Calculated properties

| Compound | Space group | Case | Functional | Remark | Result |
|---|---|---|---|---|---|
| MgNiCoMn | F-43m | - | r2SCAN+rVV10 | - | average volume per atom 12.5 Å³/atom |
| SiS2 | Pnnm | - | r2SCANh | - | calculated bandgap energy 1.63 eV |
| SnCdAg2S4 | Pm | under uniaxial strain of +4.5% in the [100] direction | PET-OMat-S (machine-learned potential) | - | average volume per atom 25.9 Å³/atom |
| GaPdRuHf | I-4m2 | - | DFT-PBEsol | - | average volume per atom 15.3 Å³/atom |
| Zn2CdMg2S5 | I-4m2 | - | HISS | - | calculated smallest valence-to-conduction band gap at the same k-point 3.938 eV |
| PdCaO3 | P6_322 | - | DFT (LDA) | doubtful | hole effective mass (harmonic mean over directions) 2.795 m₀ |
| MgNaSb | P4/nmm | - | TASK | - | calculated smallest valence-to-conduction band gap at the same k-point 2.475 eV |
| Ti2Rh2AsP | P-4m2 | - | optB88-vdW | without LO-TO splitting | highest Γ-point phonon frequency 311 cm-1 |
| MoTi4 | R-3m | - | DFT-HSE06 | - | calculated bandgap energy 0.00 eV |
| Sn3Pb3Si2 | P3m1 | - | DFT-PBEsol | without LO-TO splitting | highest Γ-point phonon frequency 401 cm-1 |
| Mg2Cd3STe4 | R3m | - | SevenNet-l3i5 (machine-learned potential) | - | average volume per atom 33.4 Å³/atom |
| Ag3Zn2Mg3 | P-62m | - | SevenNet-0 (machine-learned potential) | - | elastic constant C44 23.69 GPa; Voigt-Reuss-Hill Poisson ratio ν_VRH 0.355; longitudinal acoustic velocity (polycrystalline average) 3.792 km s⁻¹; polycrystalline transverse sound velocity 1.799 km s⁻¹; Debye temperature from elastic constants 228.0 K |
| ZnAgAu2Ti2Mg2 | P-4m2 | - | rVV10 | - | density of states within about 0.2 eV of the Fermi energy 0.447 states/eV per atom |
| La3Fe6Si2Ge | C2/m | - | DFT-HSE06 | - | density of states within about 0.4 eV of the Fermi energy 0.531 states/eV per atom; degree of spin polarisation around EF -43.80 %; largest single-site spin moment (m_max) 2.822 μ_B |
| CuAu-ordered AlCuSe2 | - | +1.6% axial strain along [110] at fixed cross-section | r2SCAN+D3(BJ) | - | strain energy per atom 1.272 meV atom⁻¹; uniaxial stress (tension positive) 1.189 GPa |
| In3AgAs2Se2 | P-4m2 | - | DFT-HSE06 | - | calculated bandgap energy 0.53 eV |
| Cd4SSeTe2 | R3m | (0001) in-plane biaxial strain of +1% | DFT (LDA) | - | strain energy per atom 1.534 meV atom⁻¹; avg. in-plane stress (+ = tension) 0.831 GPa |
| W3Al2V | P4/mmm | - | DFT-HSE06 | - | calculated bandgap energy 0.00 eV |
| LaPtSi3 | I4mm | - | N12 | - | density of states within about 0.2 eV of the Fermi energy 0.315 states/eV per atom |
| Cu2YMg | P4/mmm | - | DFT (LDA) | - | density of states within about 0.2 eV of the Fermi energy 0.529 states/eV per atom; ⟨vF⟩ 5.726 10⁵ m/s |
| RuTi2Si2 | P4/mbm | - | DFT (LDA) | doubtful: it includes the strain energy of another functional's geometry | enthalpy of formation -0.85 eV/atom |
| LiNaK2Te2 | P-4m2 | - | AK13 | - | relative permittivity εr (electronic contribution, averaged over directions) 3.318; static refractive index n(0) averaged over directions 1.822; birefringence n∥ − n⊥ relative to the optic axis -0.038 |
| Cu3AgNi | Imm2 | (001) in-plane biaxial strain of -3% | DFT-HSE06 | - | average volume per atom 12.7 Å³/atom |
| Nb3CuO8 | C2/c | - | r2SCAN+D3(BJ) | - | enthalpy of formation -2.57 eV/atom |